DFT results

1. TiCu4Al in Cmmm: DFT-PBEsol (remark: without LO-TO splitting) highest optical phonon frequency at Γ 315 cm^-1
2. magnesium lead iron sulfide (MgPb$_2$Fe$_2$S$_5$) in R3m: OFR2 mean density of states in a window of roughly ±0.2 eV centred on E$_F$ 0.561 states/eV per atom, spin polarization near E$_F$ -80.92 %, maximum local spin moment 3.372 μB
3. Hf4AsGeN2 in P-6m2: DFT-r2SCAN ρ(300 K) 25.8 micro-ohm cm
4. BaRu intermetallic in P6$_3$/mmc: LAK theoretical bandgap 0.00 eV
5. barium magnesium platinum germanide (BaMgPtGe$_2$) in I-4m2: DFT-r2SCAN heat of formation -0.66 eV atom⁻¹
6. potassium lithium zirconium selenide (K$_2$Li$_2$ZrSe$_4$) in C2/m: PET-OMat-S (machine-learned potential) (remark: without LO-TO splitting) highest optical phonon frequency at Γ 406 cm^-1
7. Ba$_4$AsP in P4/mmm: DFT-HSE06 c$_{33}$ 62.74 GPa, c$_{44}$ 8.87 GPa, VRH Poisson's ratio 0.299, longitudinal acoustic velocity (polycrystalline average) 3.194 km s⁻¹, isotropic aggregate V$_S$ 1.710 km s⁻¹, elastic Debye temperature θ$_D$ 167.9 K
8. ScGa4AlN6 in P3m1: DFT-PBEsol B$_0$ 180 GPa
9. sodium mercury selenide (Na$_2$HgSe$_2$) in I4/mmm, biaxially strained by +1.6% in the (001) plane, cell otherwise fixed: DFT-r2SCAN ε$_s$ 7.4
10. Cd$_4$SSe$_2$Te in Cm: DFT-PBEsol m$_e$* 0.06 m_0
11. Pb2BiNbO6 in P4/mmm: DFT-r2SCAN lowest zone-center optical phonon frequency (negative if imaginary) -233.6 cm^-1
12. sodium lithium phosphide (NaLi$_2$P) in Fm-3m: DFT-PBEsol B$_0$ 40 GPa
13. cadmium hafnate (CdHfO$_3$) in R-3: DFT-r2SCAN ε$_s$ 15.2
14. lead zinc sulfide (Pb$_3$Zn$_2$S$_5$) in R3m: DFT-HSE06 theoretical bandgap 1.51 eV
15. barium silver gold oxide (Ba$_2$AgAuO$_4$) in C2/m: DFT (LDA) average volume per atom 16.9 Å3/atom
16. C in Fd-3m, +3.38% shear strain between [001] and [110]: PET-OMAD-S (machine-learned potential) strain energy 10.76 meV/atom, shear stress 18.67 GPa